{"compound": "ZrCp(NMe2)3 adsorbed on bare θ-TaN(0001), ending in Ta", "system": "molecular adsorption, coverage 1.12 nm⁻²", "method": "r2SCAN+rVV10", "remark": "partly dissociated, with a bond stretched by over 18%; the surface is metastable, as it has a lower form; at best metastable, as a reacted form is lower in r2SCAN+rVV10", "length of the shortest adsorbate-to-surface C-Ta bond [Å]": 2.09, "length of the shortest adsorbate-to-surface N-Ta bond [Å]": 2.36, "length of the shortest adsorbate-to-surface H-Ta bond [Å]": 2.26, "largest change in zirconium-carbon bond length on adsorption [Å]": 2.244, "largest-magnitude change in C-C bond length on adsorption (signed) [Å]": 0.163, "largest change in zirconium-nitrogen bond length on adsorption [Å]": 0.103}